First-principles data

Crystal & Symmetry & System & Functional & Result \\
\hline
Zr$_3$ScC$_3$ & C2/m & - & r²SCAN+rVV10 & shear modulus G 98 GPa; modulus of elasticity in tension 241 GPa \\
GaIn$_2$Zn$_3$As$_3$Te$_3$ & Pmm2 & (132)-oriented surface & r²SCAN+rVV10 & surface energy σ 0.6 J/m2 \\
In$_2$TeS$_2$ & R$\bar{3}$m & - & DFT-r2SCAN & total magnetic moment per atom 0.0 μ_B/atom \\
AlNbCo$_2$ & I4/mmm & - & DFT-r2SCAN & theoretical density 7.53 g cm⁻³; formation energy ΔE$_{cp}$ relative to the most competing phases 60 meV atom⁻¹; cohesive energy 5.27 eV atom⁻¹; electronic density of states at the Fermi level N(E$_F$) 0.34 per eV per atom \\